Calculated properties

## intermediate in the aqueous cleavage of the Y-O bond of YCl2(H2O)-OY(OH)2(H2O) (a cluster model of Y2O3) by HF with H3O⁺, 3 further explicit waters, etchant at 1 mol/L, its parts already together, a path on which the metal first binds the new group; at this point: with the bond whole and a new group other than water on the metal
B3LYP-D4/C-PCM results
Y–O distance to the leaving group: 2.254 angstrom
d(Y–F) of the new bond: 2.139 angstrom
∠(new bond, bond to LG): 100 °

## gaseous Y(OH)3
PBE0-D3(BJ) results
Y-L bond length (L bound through O): 2.023 angstrom
IAO atomic charge at the Y center: 1.48 e
Bader charge of the central Y atom: 2.29 e